At the r2SCAN level, Zr6GeAs3P2 (space group C2/m, No. 12) shows an occupation n_4s per As atom of 1.5, a centre of gravity of the occupied As 4s states with respect to the Fermi energy of -11.69 eV, an occupation n_4p per As atom of 3.8, a centre of gravity of the occupied As 4p states with respect to the Fermi energy of -3.69 eV, an occupation n_3p per P atom of 3.8 and a centre of gravity of the occupied P 3p states with respect to the Fermi energy of -4.30 eV.